tetragonal ZrNbPd (space group P4/nmm, no. 129) | r²SCAN | zirconium 4d occupation number per atom: 2.9 | occupied Zr 4d band center relative to the Fermi level: -2.05 eV | niobium 4d occupation number per atom: 4.3 | occupied Nb 4d band center relative to the Fermi level: -1.60 eV | palladium 4d occupation number per atom: 9.2 | occupied Pd 4d band center relative to the Fermi level: -3.37 eV
monoclinic TlAlI4 (space group P2_1/c, no. 14) | r2SCAN + spin-orbit coupling | VB spin splitting: 0.00 meV | valence-band spin-splitting strength αv: 0.00 eV Å | conduction band spin-splitting energy: 0.00 meV | linear spin-splitting coefficient of the conduction band: 0.00 eV Å
monoclinic C26H32N2O13 (space group C2, no. 5) | r2SCAN+rVV10 shifted to the HSE06 gap | long-wavelength refractive index: 1.65 | optical dielectric constant: 2.71 | n(589 nm): 1.67 | double refraction at long wavelengths: 0.069 | birefringence Δn at 589 nm: 0.084 | Abbe no.: 31
orthorhombic Hg2InBr (space group Cmcm, no. 63) | r2SCAN+rVV10 | plasma energy ħω_p: 2.66 eV | RMS Fermi velocity: 8.39 ×10⁵ m/s | resistivity–mean free path product (ρλ): 62.9 ×10⁻¹⁶ Ω m² | lowest plasma frequency ωp: 1.21 eV | ħω_p (max): 3.23 eV | ρ0λ along the best axis: 46.0 ×10⁻¹⁶ Ω m²
monoclinic C22H17As (space group P2_1, no. 4) | r2SCAN+rVV10 | arsenic 4p occupation number per atom: 2.9 | occupied As 4p band centre relative to the VBM: -3.00 eV
tetragonal ScMg2Co (space group P4mm, no. 99) | r²SCAN | E_f: -0.07 eV/atom
monoclinic SrLaAuS3 (space group P2_1/m, no. 11) | r2SCAN+rVV10 | magnitude of the La quadrupole coupling constant: 19.1 MHz | highest-frequency La NQR line: 4.07 MHz
tetragonal Ir2PdAl3 (space group P4/mmm, no. 123) | r²SCAN | unscreened Drude plasma energy: 5.32 eV | minimum unscreened plasma energy over polarizations: 4.80 eV | lowest volume plasmon energy Ep: 20.56 eV | LSPR quality factor −ε′/ε″ (λ = 633 nm): 0.39 | solar absorptance at zero transmittance: 43 % | light transmittance τv of a 10 nm layer: 39 %
hexagonal Ba2Zn2Bi2O (space group P6_3/mmc, no. 194) | r2SCAN+rVV10 | Pugh's ductility index (B/G): 1.56 | longitudinal acoustic velocity: 3.47 km/s | transverse wave speed cT: 2.04 km/s | average speed of sound: 2.26 km/s | Debye temp.: 223 K | κ_min: 0.46 W/mK
monoclinic Y6SbAs2P3 (space group C2/m, no. 12) | HSE | calculated energy gap: 0.00 eV
monoclinic Pd3Pt2In (space group P2_1/m, no. 11) | r²SCAN | plasma energy ħω_p: 4.38 eV | RMS Fermi velocity: 3.78 ×10⁵ m/s | resistivity–mean free path product (ρλ): 11.5 ×10⁻¹⁶ Ω m² | lowest plasma frequency ωp: 4.09 eV | ħω_p (max): 4.71 eV | ρ0λ along the best axis: 10.5 ×10⁻¹⁶ Ω m²
orthorhombic La3SiSb (space group Cmmm, no. 65) | r2SCAN+rVV10 | average net Bader charge per La atom: 1.16 e | average net Bader charge per Si atom: -1.83 e | average net Bader charge per Sb atom: -1.63 e